Computed values

PBEsol (partly with r2SCAN force constants) + T-matrix and Boltzmann transport run on 4H-silicon carbide, point defect Ir_Si, 4H polytype, hexagonal (h) Si site, charge +1, no free-carrier scattering, averaged over directions (remark: the same calculation in r2SCAN missed its lab check on dopants that give free carriers; the defect's scattering is probably a little low; rough, as it's largely extrapolated to long waves; from a small supercell, whose images affect the defect strongly; the force constants are rough) finished: lattice thermal conductivity at 300 K for a defect concentration of 1 × 10²¹ cm⁻³ = 35.8 W/(m K)